Formula, System, Functional, Remark, Coating-induced spin moment change of the ferromagnetic slab [μB per molecule]
clean Co(0001), "ordered monolayer of the thiol C11H25NS (R-SH → RS* + ½ H2, R = 11-aminoundecyl), 5.44 molecules per nm², 2 per cell", optB88-vdW on rev-vdW-DF2 geometries, not checked against measurements; uncertain by about 0.2 μB, -0.4
clean Ni(111), "ordered monolayer of the thiol C11H25NS (R-SH → RS* + ½ H2, R = 11-aminoundecyl), 5.5 molecules per nm², 2 per cell", optB88-vdW on rev-vdW-DF2 geometries, not checked against measurements; uncertain by about 0.2 μB, -0.3